Computed values

## cotunnite-type barium bromide chloride
r²SCAN+rVV10 results
average partial charge on barium by Bader partitioning: 1.59 e
average partial charge on bromine by Bader partitioning: -0.77 e
average partial charge on chlorine by Bader partitioning: -0.82 e

## Ta4Nb2C3P3 [#15]
r2SCAN results
average partial charge on tantalum by Bader partitioning: 1.70 e
average partial charge on niobium by Bader partitioning: 1.51 e
average partial charge on carbon by Bader partitioning: -1.95 e
average partial charge on phosphorus by Bader partitioning: -1.33 e

## Pt2InBi2 [#11]
r2SCAN results
average partial charge on platinum by Bader partitioning: -0.91 e
average partial charge on indium by Bader partitioning: 0.82 e
average partial charge on bismuth by Bader partitioning: 0.50 e

## Mg5Au3Zn [#193]
r2SCAN results
average partial charge on magnesium by Bader partitioning: 1.57 e
average partial charge on gold by Bader partitioning: -2.49 e
average partial charge on zinc by Bader partitioning: -0.36 e

## TaPtS5 [#63]
r²SCAN+rVV10 results
average partial charge on platinum by Bader partitioning: 0.49 e
average partial charge on tantalum by Bader partitioning: 2.13 e
average partial charge on sulfur by Bader partitioning: -0.52 e

## CsAgSe4 [#19]
r²SCAN+rVV10 results
average partial charge on cesium by Bader partitioning: 0.80 e
average partial charge on silver by Bader partitioning: 0.27 e
average partial charge on selenium by Bader partitioning: -0.27 e

## BiHfSe [#156]
r²SCAN+rVV10 results
average partial charge on bismuth by Bader partitioning: -0.54 e
average partial charge on hafnium by Bader partitioning: 1.62 e
average partial charge on selenium by Bader partitioning: -1.08 e

## Zr2Ni2GaBi [#122]
r2SCAN results
average partial charge on zirconium by Bader partitioning: 1.55 e
average partial charge on nickel by Bader partitioning: -1.08 e
average partial charge on gallium by Bader partitioning: -0.34 e
average partial charge on bismuth by Bader partitioning: -0.61 e

## Li4GeRuO6 [#5]
r2SCAN results
average partial charge on lithium by Bader partitioning: 0.90 e
average partial charge on germanium by Bader partitioning: 2.47 e
average partial charge on ruthenium by Bader partitioning: 1.80 e
average partial charge on oxygen by Bader partitioning: -1.31 e

## Ti12Al3Sb [#47]
r2SCAN results
average partial charge on titanium by Bader partitioning: 0.51 e
average partial charge on aluminum by Bader partitioning: -1.44 e
average partial charge on antimony by Bader partitioning: -1.84 e

## LiSiTe2 [#2]
r²SCAN+rVV10 results
average partial charge on lithium by Bader partitioning: 0.90 e
average partial charge on silicon by Bader partitioning: 0.69 e
average partial charge on tellurium by Bader partitioning: -0.79 e

## C18H34MnN4O14 [#2]
r²SCAN+rVV10 results
average partial charge on nitrogen by Bader partitioning: -1.36 e
average partial charge on hydrogen by Bader partitioning: 0.35 e
average partial charge on manganese by Bader partitioning: 1.60 e
average partial charge on carbon by Bader partitioning: 0.55 e
average partial charge on oxygen by Bader partitioning: -1.29 e